We ran PET-OMAD-S (machine-learned potential) on Sc2SSe2 (space group Immm, no. 71) and found that its volume is 22 Å³/atom.

When In4Al2AsSb5 (space group P3m1, no. 156) is calculated with HSE06, the volume is 32 Å³/atom.